DFT results

* the reaction H2* → 2 H* on Ru(0001) precovered with 1.3 cymene per nm², 1.59 nm² cell, cymene: p-cymene: r2SCAN+rVV10//rev-vdW-DF2 (remark: not checked against measurements; an adsorbed state may be short-lived) ΔE of reaction with adsorbates at infinite separation -0.88 eV
* reaction of adsorbed MoCl with adsorbed H to give adsorbed Mo and adsorbed HCl on the (110) surface of molybdenum: rev-vdW-DF2 (remark: this method puts whole depositions too far uphill) ΔE of reaction with adsorbates at infinite separation 2.19 eV